First-principles data

Within r²SCAN+rVV10, the reaction Si-H* + Hf(NMe2)4 → Si-NMe2* + HfH(NMe2)3 (Hf(NMe2)4 = tetrakis(dimethylamido)hafnium) on β-Si3N4(0001) slab with coverages of 6.0 nm⁻² for Si-H and 6.0 nm⁻² for NH (slab cell with a surface area of 1.50 nm²) is found to have a d_TS(Si–N) of the bond formed in the reaction of 1.91 Å, a d_TS(Hf–H) of the bond formed in the reaction of 2.02 Å, a Si–H separation at the saddle point for the bond that breaks of 2.27 Å and a lower bound on the imaginary frequency of the transition state of 181 cm^-1.
Within r²SCAN+rVV10, the reaction Si-H* + HfCp(NMe2)3 → Si-NMe2* + HfH(C5H5)(NMe2)2 (HfCp(NMe2)3 = (cyclopentadienyl)tris(dimethylamido)hafnium) on α-cristobalite SiO2(101) with 4.9 Si-H per nm² (1.63 nm² cell) is found to have a d_TS(Si–N) of the bond formed in the reaction of 1.80 Å, a d_TS(Hf–H) of the bond formed in the reaction of 1.94 Å, a Si–H separation at the saddle point for the bond that breaks of 2.21 Å, a Hf–N separation at the saddle point for the bond that breaks of 2.36 Å, a lower bound on the imaginary frequency of the transition state of 92 cm^-1 and a zero-point correction to the activation energy measured from the separated reactants of 0.05 eV.